First-principles data

ωB97X-D3(BJ) gives gaseous Rh(CO)(NH3) (name: ammine(carbonyl)rhodium) a zero-point energy of 1.255 eV, a lowest vibrational frequency in the harmonic approximation of 58 1/cm and a maximum harmonic wavenumber ν̃_max of 3624 1/cm.
r2SCAN + T-matrix and Boltzmann transport predicts that a Li dopant on a Si site in 3C-SiC (neutral charge state, spin moment 3 μB, defect density 1×10²⁰ cm⁻³) (remark: this method missed its lab check; leaves out scattering by the defect's spin or reorientation; may not be converged in the phonon mesh; the change in the bonds probably reaches beyond the atoms calculated) has a decrease in the lattice contribution to the thermal conductivity at room temperature of 54 % and an increase in thermal resistivity at room temperature of 2.3 m K/kW.
r2SCAN+rVV10 predicts that a surface Ir atom (bonded to O and 9 Ir, and to Zr of the adsorbate; 1.3 Å below the adsorbate-free surface's top heavy atom) beside intact adsorbed Zr(NMe2)4 on Ir(111), with a quarter layer of O in fcc hollows (2×2) (coverage 0.98 per nm²) has an Ir–O bond length of 2.11 Å, a shortest Ir-Ir bond distance of 2.61 Å, a longest Ir–Ir bond length of 2.83 Å and an Ir–Zr(ads) bond length of 2.79 Å.
ωB97M-V//ωB97X-D3(BJ) gives gaseous Ru(CO)(NH3)⁻ (anion of: ammine(carbonyl)ruthenium) a spin multiplicity of the ground state of 2.
PBEsol (partly with r2SCAN force constants) + T-matrix and Boltzmann transport gives a Bi dopant on a Ga site in ZB GaAs (neutral charge state, defect density 1×10²⁰ cm⁻³) (remark: the same calculation in r2SCAN missed its lab check; from a small supercell, whose images affect the defect strongly) a mean phonon scattering rate at 0.5 THz due solely to defect-induced IFC changes of 0.22 ns⁻¹, a mean phonon scattering rate at 1 THz due solely to defect-induced IFC changes of 6.9 ns⁻¹, a mean phonon scattering rate at 1.5 THz due solely to defect-induced IFC changes of 140 ns⁻¹, a mean phonon scattering rate at 2 THz due solely to defect-induced IFC changes of 63 ns⁻¹, a mean phonon scattering rate at 3 THz due solely to defect-induced IFC changes of 43 ns⁻¹ and a mean phonon scattering rate at 4 THz due solely to defect-induced IFC changes of 5.7 ns⁻¹.
harmonic transition-state theory on optB88-vdW//rev-vdW-DF2 gives the reaction C2H2* → 2 CH* on Al-terminated Al3Ta(110) (remark: the same calculation in rev-vdW-DF2 missed its lab check on barriers) a log10 of the forward rate constant in s⁻¹ at 200 °C of 5.2, a log10 of the forward rate constant in s⁻¹ at 300 °C of 6.6, a log10 of the forward rate constant in s⁻¹ at 400 °C of 7.7, a log10(k_rev/s⁻¹) at 300 °C, per site at unit coverages of 6.3 and a log10 of the reactive sticking coefficient at 300 °C of 0.0.
r2SCAN+rVV10 gives a 5-atom Co nucleus on low-cristobalite SiO2(101) covered with 4.9 Si-CH3 moieties per nm² (lowest total energy among the structures sampled, no cluster-surface reaction) (remark: this method missed its lab check; rests on an intact structure that is metastable against reacting with the surface) an average adatom–adatom binding energy per atom of the cluster, isolated-adatom reference (positive = attractive) of 1.77 eV, an adatom detachment energy (one atom, final state an isolated adatom) of 2.69 eV, an Eb = (E_slab + n E_atom − E_cluster/slab)/n of 2.31 eV and an energy required to break up into separate 3- and 2-atom clusters on the surface of 3.22 eV.
r²SCAN predicts that fluorine incorporated in place of oxygen in an amorphous InGaZnO4 network quenched at 270 kelvin per picosecond (fourfold-coordinated O site, originally 1.83 Å from Ga, 2.02 Å from Zn, 2.14 and 2.21 Å from two In) (remark: a learned potential made the glass; not checked against measurements; one site in one model; in a larger cell the conduction band may take its electrons; includes a lasting rearrangement of the glass) has a charge-state transition level (+/−) under the CBM of -0.80 eV.
optB88-vdW//rev-vdW-DF2 gives loss of one H atom from adsorbed CNH to the surface, forming CN* and H*, on Si-terminated NiSi2(111) (remark: not checked against measurements) a reaction energy with each species adsorbed separately of -0.42 eV.
HSE gives the Zr self-interstitial in baddeleyite (ZrO2) (charge +3, spin 1/2, about C1 symmetry, nucleus: O with 4 Zr at 2.05 to 2.25 Å, 2.05 Å from the atom with the most spin) a smallest-magnitude principal value of the ¹⁷O hyperfine tensor of 2.49 MHz, a ¹⁷O HFC principal value Aii (second largest in magnitude) of 3.85 MHz, a ¹⁷O HFC principal value Aii (greatest in magnitude) of -8.12 MHz and a core-polarisation term of the isotropic ¹⁷O HFCC of 1.87 MHz.
transition-state theory on HSE06-D3(BJ)//r2SCAN+rVV10 with a ωB97M-V cluster correction predicts that the etch step F2(g) → F (on a further Ge) + F (on a further Si), with the surface's Ge-Si parted (the first reaction of F2 near the Si-Ge back bond of (*Ge)SiF3; once the site has reacted with 2 F2) on Si0.5Ge0.5(100)-(2×1) surface, each dimer atom capped by one F (at a site where one Ge atom starts bonded to Si at 2.36, Ge at 2.43, Ge at 2.44, Ge at 2.45 Å, 1.22 nm² cell) (remark: r2SCAN+rVV10 missed its lab check on barriers; another bond may react more easily; one random arrangement of the alloy; the saddle may be that of another motion) has a lg(r/s⁻¹) per free surface site at 25 °C, starting from the gas at a pressure of 1 Torr of 2.5, a lg(r/s⁻¹) per free surface site at 250 °C, starting from the gas at a pressure of 1 Torr of 2.9 and a lg(r/s⁻¹) per free surface site at 600 °C, starting from the gas at a pressure of 1 Torr of 3.2.
r2SCAN+rVV10 predicts that the reaction Si-Si + H2O → Si-OH + H-Si of one molecule with one Si-Si bond in hydrogenated amorphous silicon, with 10% H (modelled as H12Si108) (at one 2.45 Å bond picked for a low transition state, with the attacked Si bonded to 1 H and 3 Si, and the leaving Si to 4 Si at angles of 109°, 119° and 122° to the bond, with the molecule beside it, before it reacts) (remark: a learned potential made the glass) has a separation between the attacked Si and the departing Si of 2.45 Å, a r(Si_attacked–O_molecule) of 3.83 Å, a distance between the O of the molecule and the transferred H of 0.97 Å and a d(Si_leaving–H_transferred) of 6.50 Å.
ωB97M-V/C-PCM//B3LYP-D4 predicts that the aqueous cleavage of the Si-Ge bond of Si(GeH3)(OH)2-GeH3 (a cluster model of SiGe) by HF with acetic acid (3 further explicit waters, etchant at 1 mol/L, its parts already together, associative path) (remark: this method missed its lab check) has a free energy of the pre-reaction complex with respect to the isolated reactants at 25 °C of 29.6 kJ/mol, a first transition-state free energy with respect to infinitely separated reactants (silicon–fluorine bond formation and hydrogen transfer, 25 °C) of 54.5 kJ/mol, a G(first intermediate, adduct) − G(separated reactants) at 25 °C of 45.2 kJ/mol, a relative free energy of TS2 at 25 °C (Si-Ge cleavage, separated reactants taken as zero) of 60.7 kJ/mol, a Gibbs free energy of the second intermediate (bond cleaved, new group on the central atom) relative to the separated reactants at 25 °C of 50.8 kJ/mol and a Gibbs free energy change at 25 °C from the separated reactants to the third transition state (2 H transfers) of 53.7 kJ/mol.
transition-state theory on r2SCAN+rVV10 predicts that TaCl5 adsorbed on a full inhibitor layer of aniline (bound by aniline → C6H6N* + ½ H2; 2.6 per nm²) on clean Mo(110) surface (cell footprint 1.54 nm²) (remark: not checked against measurements; with estimated vibrations) has an Arrhenius Ea for molecular desorption at 400 °C of 0.96 eV, a lg(A/s⁻¹) for desorption of the undissociated molecule, T = 400 °C of 17.6, a common logarithm of k_des in s⁻¹ for the molecularly adsorbed species leaving intact at 250 °C of 8.4, a common logarithm of k_des in s⁻¹ for the molecularly adsorbed species leaving intact at 400 °C of 10.5 and a common logarithm of k_des in s⁻¹ for the molecularly adsorbed species leaving intact at 550 °C of 11.8.
scalar-relativistic LDA gives an isolated pair of neutral Nb and Ag atoms (lowest electronic state found, spin-unrestricted) (remark: unlike r2SCAN's) a net unpaired electron count at an internuclear distance of 0.35 Å of 2 and a net unpaired electron count at an internuclear distance of 0.5 Å of 4.
RPBE//rev-vdW-DF2 predicts that TiI2_ad → TiI_ad + I_ad on Al-terminated γ-TiAl (110) (remark: this method puts whole depositions too far uphill; may include the slab's own magnetism) has a reaction energy with each species adsorbed separately of 0.57 eV.